{"formula": "Cd2HgTe3", "sg": "C2", "xc": "DFT (PBEsol)", "theoretical widest gap near the Fermi level [eV]": 0.539, "theoretical gap between filled and empty levels [eV]": 0.539}
{"formula": "BaPtIrGe2", "sg": "I-4m2", "case": "neutral platinum on the iridium site (PtIr), calculated in a cell of 25 atoms", "xc": "DFT (PBEsol)", "density of states within about 0.4 eV of the Fermi level [states/eV per atom]": 0.493}
{"formula": "(101) CaRhAsF surface", "sg": "P4/nmm", "case": "thickness t = 10.8 Å", "xc": "r2SCAN+D3(BJ)", "density of states within about 0.2 eV of the Fermi level [states/eV per atom]": 0.211}
{"formula": "(100) rubidium copper trichloride surface", "sg": "I4/mcm", "case": "thickness t = 7.0 Å", "xc": "r2SCAN meta-GGA", "surface energy [J/m2]": 0.16}
{"formula": "WZn6", "sg": "Fm-3m", "case": "silver substitutional on zinc (AgZn), substitution level 1/24", "xc": "r2SCAN meta-GGA", "density of states within about 0.4 eV of the Fermi level [states/eV per atom]": 0.545}
{"formula": "BaRhTeO6", "case": "(11-20) thin film, approximately 8 Å thick, indexed in the ordered unit cell, with Se on the outermost O sites", "xc": "r2SCAN meta-GGA", "remark": "doubtful: the cell isn't fully relaxed", "ionization energy [eV]": 5.58}
{"formula": "Nb5Se4", "sg": "I4/m", "case": "(110) surface, 20.9 Å film", "xc": "r2SCAN meta-GGA", "work function [eV]": 3.74}
{"formula": "(110) Pt4PdCu4 surface", "sg": "I4/mmm", "case": "thickness t = 11.3 Å", "xc": "HSE06 hybrid DFT", "work function [eV]": 4.99}